BaSrAg2Sb2Se6 in Pm / LDA / effective mass of electrons: 0.22 m₀
Zn3SSeTe in Imm2, (100) surface, 4.0 Å thick film / PBEsol / electron affinity (EA): 3.3 eV
Ta3W5 in P4/mmm / r²SCAN+SOC / calculated bandgap energy: 0.0 eV
CuAlSTe in Cc, (010) surface, 15.9 Å film / PBEsol+D3 / calculated bandgap energy: 1.3 eV